Computed values

Compound & Symmetry & System & Theory & Shear modulus μ [GPa] & Young modulus [GPa] \\
\hline
Ru$_4$Sr$_3$O$_{16}$ & P-4, #81 & - & r²SCAN+U & 18 & 47 \\
As$_2$Te$_3$ & P-3c1, #165 & - & r²SCAN+rVV10 & 12 & 31 \\
Al$_2$Li$_3$O$_4$ & P-3m1, #164 & - & r²SCAN & 48 & 126 \\
Au$_3$PdMo$_4$C$_2$ & P-3m1, #164 & - & r²SCAN & 62 & 168 \\
Au$_8$Ag$_7$As & I4/mmm, #139 & - & r²SCAN & 24 & 68 \\
Zn$_3$Pt & Pm-3n, #223 & - & r²SCAN & 53 & 142 \\
Sn$_5$Ni$_2$ & P-3m1, #164 & - & r²SCAN & 24 & 65 \\
cubic Zr$_2$C & - & spin polarization neglected & r²SCAN & 72.3 & 184 \\
Ni$_3$Fe$_2$Ca & P6/mmm, #191 & - & GGA-PBEsol & 71 & 182 \\
Ga$_3$AsS$_3$ & Cm, #8 & - & r²SCAN+rVV10 & 34 & 84 \\
Al$_2$PbO$_4$ & Cm, #8 & - & r²SCAN & 40 & 105 \\
NiTe$_3$ & P-3m1, #164 & - & r²SCAN+rVV10 & 24 & 61 \\
AuTa$_{36}$Si$_{17}$C$_{18}$ & P-6m2, #187 & - & r²SCAN & 118 & 304 \\
Be$_2$HfYSi$_2$ & P-3m1, #164 & - & r²SCAN & 106 & 247 \\
CuMg(OH)4 & C2/c & - & r²SCAN+U+rVV10 & 19 & 49 \\
In$_2$Hg$_5$S$_8$ & I-4m2, #119 & - & r²SCAN+rVV10 & 15 & 39 \\